DFT results

DFT-PBE gives a (0001) slab of hcp silver (P63/mmc) (7.2 Å thick film) a surface energy γ of 0.76 J m-2. As measured, Ag (Fm-3m) has a mean surface energy of 1.14 J/m² (crystal-vapor).
PET-OMat-S (machine-learned potential) gives a (1 1 0) slab of FeGa (Pm-3m) (6.1 Å thick film) a surface energy γ of 1.09 J m-2.
DFT (r2SCAN) gives a (11-20) slab of ordered PbS0.75Se0.25 (R-3m) (10.7 Å thick film) (remark: doubtful: it includes the strain energy of another functional's geometry) a surface energy γ of 0.51 J m-2.
PET-OMat-S (machine-learned potential) predicts that a (11-20) slab of GaAl2P3 (P3m1) (7.7 Å thick film) has a surface energy γ of 0.84 J m-2.
PET-OMat-S (machine-learned potential) predicts that a (0 1 0) slab of Ti2CN (C2/m) (4.5 Å thick film) has a surface energy γ of 3.26 J m-2.
MACE-MPA-0 (machine-learned potential) predicts that a (1 1 0) slab of ordered Mg0.5Cd0.25Zn0.25O (P4mm) (4.4 Å thick film) has a surface energy γ of 0.64 J m-2.
DFT (r2SCAN) predicts that a (1 0 0) slab of Nb2Mo3 (C2/m) (19.4 Å thick film) has a surface energy γ of 3.09 J m-2.
DFT-PBEsol gives a (0 0 1) slab of SrMgO2 (Pnma) (16.3 Å thick film) a surface energy γ of 1.18 J m-2.
DFT (LDA) gives a (1 1 0) slab of GaSb (gallium antimonide) (4.3 Å thick film) a surface energy γ of 0.54 J m-2.
DFT-PBEsol predicts that the (110) surface of MgNi2Ga (Fm-3m) (4.1 Å film) has a surface energy γ of 1.22 J m-2.
DFT-PBE predicts that a (1 0 0) slab of Ga2Te5 (digallium pentatelluride) (I4/m) (3.9 Å thick film) has a surface energy γ of 0.31 J m-2.
DFT-PBE gives a (0 1 0) slab of CrNiTe2 (Imm2) (5.7 Å thick film) a surface energy γ of 0.77 J m-2.
SevenNet-l3i5 (machine-learned potential) gives a (11-20) slab of hexagonal close-packed iridium (8.3 Å thick film) a surface energy γ of 2.52 J m-2.
DFT (r2SCAN) gives a (1 0 0) slab of WTiO4 (I-4m2) (3.9 Å thick film) (remark: doubtful: it includes the strain energy of another functional's geometry) a surface energy γ of 0.91 J m-2.
PET-OMat-S (machine-learned potential) predicts that a (0 0 1) slab of monoclinic zinc tungstate (4.9 Å thick film) has a surface energy γ of 0.73 J m-2.
MACE-MPA-0 (machine-learned potential) gives a (1 1 0) slab of ordered PbSe0.5S0.5 (P4/mmm) (12.2 Å thick film) a surface energy γ of 0.13 J m-2.